Calculations on Cu2HgI4 (space group P-42m, no. 111) with r2SCAN+rVV10 yield a mean atoms-in-molecules (AIM) basin volume for Cu of 16.7 Å3, a mean atoms-in-molecules (AIM) basin volume for Hg of 27.8 Å3 and a mean atoms-in-molecules (AIM) basin volume for I of 41.5 Å3.
Calculations on ScNiAuIn (space group F-43m, no. 216) with r²SCAN yield a mean atoms-in-molecules (AIM) basin volume for Sc of 10.6 Å3, a mean atoms-in-molecules (AIM) basin volume for Ni of 16.8 Å3, a mean atoms-in-molecules (AIM) basin volume for Au of 23.5 Å3 and a mean atoms-in-molecules (AIM) basin volume for In of 17.8 Å3.
With r2SCAN+U+rVV10, we obtain for NaFe3Cl12 (space group R3c, no. 161) a mean atoms-in-molecules (AIM) basin volume for Na of 9.3 Å3, a mean atoms-in-molecules (AIM) basin volume for Fe of 10.9 Å3 and a mean atoms-in-molecules (AIM) basin volume for Cl of 32.3 Å3.
With r²SCAN, we obtain for Tb(HCO2)3 (space group R3m, no. 160) a mean atoms-in-molecules (AIM) basin volume for Tb of 13.7 Å3, a mean atoms-in-molecules (AIM) basin volume for H of 4.2 Å3, a mean atoms-in-molecules (AIM) basin volume for C of 5.7 Å3 and a mean atoms-in-molecules (AIM) basin volume for O of 13.3 Å3.
Calculations on ScPd4Zn5 (space group P4/mmm) with r²SCAN yield a mean atoms-in-molecules (AIM) basin volume for Sc of 12.2 Å3, a mean atoms-in-molecules (AIM) basin volume for Pd of 17.1 Å3 and a mean atoms-in-molecules (AIM) basin volume for Zn of 13.4 Å3.
With r²SCAN, we obtain for LaMg3Ni8 (space group R3m, no. 160) a mean atoms-in-molecules (AIM) basin volume for La of 19.6 Å3, a mean atoms-in-molecules (AIM) basin volume for Mg of 5.8 Å3 and a mean atoms-in-molecules (AIM) basin volume for Ni of 16.1 Å3.
With r2SCAN+rVV10, we obtain for RbTbTe2 (space group R-3m, no. 166) a mean atoms-in-molecules (AIM) basin volume for Rb of 29.6 Å3, a mean atoms-in-molecules (AIM) basin volume for Tb of 18.5 Å3 and a mean atoms-in-molecules (AIM) basin volume for Te of 49.7 Å3.
Calculations on KBSe2 (space group R-3c, no. 167) with r2SCAN+rVV10 yield a mean atoms-in-molecules (AIM) basin volume for K of 22.1 Å3, a mean atoms-in-molecules (AIM) basin volume for B of 8.4 Å3 and a mean atoms-in-molecules (AIM) basin volume for Se of 39.5 Å3.
Calculations on LiZrNiAl (space group F-43m) with r²SCAN yield a mean atoms-in-molecules (AIM) basin volume for Li of 3.0 Å3, a mean atoms-in-molecules (AIM) basin volume for Zr of 15.6 Å3, a mean atoms-in-molecules (AIM) basin volume for Ni of 23.4 Å3 and a mean atoms-in-molecules (AIM) basin volume for Al of 15.4 Å3.
With r2SCAN+U, we obtain for In2CrF8 (space group C2/m, no. 12) a mean atoms-in-molecules (AIM) basin volume for In of 10.9 Å3, a mean atoms-in-molecules (AIM) basin volume for Cr of 10.9 Å3 and a mean atoms-in-molecules (AIM) basin volume for F of 14.3 Å3.
Calculations on NpZr3N6 (space group R-3, no. 148) with r²SCAN yield a mean atoms-in-molecules (AIM) basin volume for Np of 14.3 Å3, a mean atoms-in-molecules (AIM) basin volume for Zr of 11.4 Å3 and a mean atoms-in-molecules (AIM) basin volume for N of 14.3 Å3.
Calculations on TiNi3Al2 (space group P4/mmm) with r²SCAN yield a mean atoms-in-molecules (AIM) basin volume for Ti of 10.3 Å3, a mean atoms-in-molecules (AIM) basin volume for Ni of 17.3 Å3 and a mean atoms-in-molecules (AIM) basin volume for Al of 5.7 Å3.
Calculations on CaLa2SbN (space group P4/mmm) with r2SCAN+rVV10 yield a mean atoms-in-molecules (AIM) basin volume for Ca of 14.6 Å3, a mean atoms-in-molecules (AIM) basin volume for La of 24.1 Å3, a mean atoms-in-molecules (AIM) basin volume for Sb of 45.7 Å3 and a mean atoms-in-molecules (AIM) basin volume for N of 16.0 Å3.
Calculations on Y12MgFe6 (space group Im-3, no. 204) with r²SCAN yield a mean atoms-in-molecules (AIM) basin volume for Y of 22.1 Å3, a mean atoms-in-molecules (AIM) basin volume for Mg of 40.2 Å3 and a mean atoms-in-molecules (AIM) basin volume for Fe of 28.4 Å3.
Calculations on Ba2MgWN4 (space group Pmmn, no. 59) with r²SCAN yield a mean atoms-in-molecules (AIM) basin volume for Ba of 25.0 Å3, a mean atoms-in-molecules (AIM) basin volume for Mg of 5.8 Å3, a mean atoms-in-molecules (AIM) basin volume for W of 12.6 Å3 and a mean atoms-in-molecules (AIM) basin volume for N of 18.7 Å3.
Calculations on Ba2Au4Zn3In (space group P-4m2, no. 115) with r²SCAN yield a mean atoms-in-molecules (AIM) basin volume for Ba of 26.1 Å3, a mean atoms-in-molecules (AIM) basin volume for Au of 28.1 Å3, a mean atoms-in-molecules (AIM) basin volume for Zn of 16.4 Å3 and a mean atoms-in-molecules (AIM) basin volume for In of 22.1 Å3.